Computed values

## 1T-VTe2 in P-3m1, +3% biaxial strain in the (0001) plane
r2SCAN+rVV10 results
net magnetization: 0.46 Bohr magnetons per atom

## EuCuSCl in P4/nmm
r2SCAN results
net magnetization: 1.75 Bohr magnetons per atom

## SrEu4Ag5 in P4/mmm
PBEsol results
net magnetization: 2.85 Bohr magnetons per atom

## ZrMn4In in F-43m, spins parallel
HSE06 results
net magnetization: 2.19 Bohr magnetons per atom

## Fe2Pt3Pd2 intermetallic in C2/m, up-up-down spin configuration
PBEsol results
net magnetization: 0.29 Bohr magnetons per atom

## chromium nickel telluride CrNi3Te4 in R3m, 120° spiral spin structure
r2SCAN results
net magnetization: 0.00 Bohr magnetons per atom

## Fe3Pt in P2/m
HSE06 results
net magnetization: 2.38 Bohr magnetons per atom
measured: Fe3Pt (Cu3Au (L1_2) type, ordered, Pm-3m): saturation moment per atom 2.2 μB (extrapolated to 0 K, magnetization)

## FeCo5Ga4 intermetallic in P4/mmm
mTASK results
net magnetization: 0.63 Bohr magnetons per atom

## MnZn4Sn intermetallic in R3m, in the MnCu4Sn lattice
PBEsol results
net magnetization: 0.00 Bohr magnetons per atom

## Co2IrNi3Ga2 intermetallic in P-4m2, +0.75% (001) biaxial strain
r2SCAN results
net magnetization: 0.59 Bohr magnetons per atom

## Gd2CuO4 (gadolinium cuprate) in I4/mmm
PBEsol results
net magnetization: 2.00 Bohr magnetons per atom

## barium chromium vanadium oxide BaCrV2O8 in P-3m1
PBEsol results
net magnetization: 0.17 Bohr magnetons per atom

## strontium manganese chloride SrMnCl4 in P2/m
r2SCAN+rVV10 results
net magnetization: 0.83 Bohr magnetons per atom

## TaVS2Se2 in R3m, on the lattice of TaMoS2Se2
rMS-RPBEl results
net magnetization: 0.17 Bohr magnetons per atom

## barium iron tantalum oxide Ba3FeTa2O9 in P-3m1, +3% (0001) biaxial strain
optB88-vdW results
net magnetization: 0.27 Bohr magnetons per atom

## cobalt lead germanide Co5PbGe in P4/mmm
PBEsol+SOC results
net magnetization: 0.67 Bohr magnetons per atom

## Co2Ni2Cu3 intermetallic in Imm2, at 4 GPa
r2SCAN results
net magnetization: 0.68 Bohr magnetons per atom

## yttrium chromium germanide YCr2Ge2 in I4/mmm, at 7.5 GPa
r2SCAN+rVV10 results
net magnetization: 0.00 Bohr magnetons per atom

## CoPd2 in C2/m, spins alternating (010) planes
HSE12s results
net magnetization: 0.00 Bohr magnetons per atom

## Cu2MnSiSSe3 in Cm, in the Cu2CdSiSSe3 lattice
TPSS results
net magnetization: 0.62 Bohr magnetons per atom

## Mn2FeCoC4 in I-4, -2.4% uniaxial strain along [001]
r2SCAN results
net magnetization: 0.22 Bohr magnetons per atom

## MnFe2PtPd2 intermetallic in P4mm
r2SCAN results
net magnetization: 0.00 Bohr magnetons per atom

## CoIr3 intermetallic in I4/mmm
LDA results
net magnetization: 0.00 Bohr magnetons per atom

## MnPd8 intermetallic in I4/mmm, FM
HSE12s results
net magnetization: 0.81 Bohr magnetons per atom